| crystal | space group | method | calculated band-gap energy [eV] |
|---|---|---|---|
| IrAsSe | Pmn21 | HSE | 1.14 |